First-principles data

Q: What does r²SCAN give for FeZn (space group P4/mmm)?
A: The bulk modulus is 139 GPa.

Q: What does r²SCAN give for Sr4Cu3Al (space group Pmm2)?
A: The bulk modulus is 28 GPa.

Task: estimate the r²SCAN result for Al3C3Tm (space group P63/mmc).
Answer: bulk modulus 172 GPa

Q: What does r²SCAN give for pyrite-type RhSe2?
A: The bulk modulus is 123 GPa.